DFT results

InSb (space group F-43m) doped with 4.5×10²⁰ cm⁻³ C occupying 3.12% of the Sb sublattice, periodic array of neutral dopants, at the undoped r2SCAN+rVV10 lattice, no spin-orbit coupling / DFT-r2SCAN (remark: not checked against measurements; the doped cell's gap is inverted) / penetration of the Fermi level into the valence band 0.180 eV / CBM position above EF 0.064 eV
InAlP2 (P-4m2) with Zn on 3.12% of the In sites (3.4×10²⁰ cm⁻³), ordered alloy, periodic array of neutral dopants, at the undoped r2SCAN lattice, no spin-orbit coupling / TASK on r2SCAN geometries (remark: not checked against measurements) / penetration of the Fermi level into the valence band 0.145 eV / CBM position above EF 2.701 eV
InAlP2 (P-4m2) with a substitutional Cd concentration of 3.4×10²⁰/cm³ (3.12% of Al lattice sites), ordered alloy, periodic array of neutral dopants, at the undoped r2SCAN lattice, no spin-orbit coupling / TASK on r2SCAN geometries (remark: not checked against measurements) / Fermi energy below the valence band edge for jellium doping of the pure host to the same hole density 0.155 eV
AlSb (space group F-43m) doped with 5.4×10²⁰ cm⁻³ Be occupying 3.12% of the Al sublattice, periodic array of neutral dopants, at the undoped r2SCAN+rVV10 lattice, no spin-orbit coupling / HSE06 on r2SCAN geometries (remark: not checked against measurements) / Fermi energy below the valence band edge for jellium doping of the pure host to the same hole density 0.180 eV
CdTe (space group F-43m) doped with 4.5×10²⁰ cm⁻³ Cu occupying 3.12% of the Cd sublattice, periodic array of neutral dopants, at the undoped r2SCAN+rVV10 lattice, no spin-orbit coupling / TASK on r2SCAN geometries (remark: not checked against measurements) / penetration of the Fermi level into the valence band 0.087 eV / CBM position above EF 1.955 eV
F-43m phase of GaSb with C-for-Sb substitution at 6.25% of the Sb positions (doping level 1.1×10²¹ cm⁻³), periodic array of neutral dopants, at the undoped r2SCAN+rVV10 lattice, no spin-orbit coupling / LAK on r2SCAN geometries (remark: not checked against measurements) / penetration of the Fermi level into the valence band 0.329 eV / CBM position above EF 0.596 eV
MoTe2 (2H polytype, P63/mmc) containing 2.6×10²⁰ As atoms per cm³ on 1% of its Te lattice sites, bulk layered crystal, periodic array of neutral dopants, at the undoped r2SCAN+rVV10 lattice, no spin-orbit coupling / r2SCAN on r2SCAN+rVV10 geometries (remark: not checked against measurements) / rigid-band EV − EF of the undoped host at the same hole density 0.097 eV / N(EF) of the undoped host with rigid bands at the same hole concentration 5.3e+21 per eV per cm³
InSb (F-43m) with Zn on 6.25% of the In sites (9.0×10²⁰ cm⁻³), periodic array of neutral dopants, at the undoped r2SCAN+rVV10 lattice, no spin-orbit coupling / TASK on r2SCAN geometries (remark: not checked against measurements) / Fermi energy below the valence band edge for jellium doping of the pure host to the same hole density 0.322 eV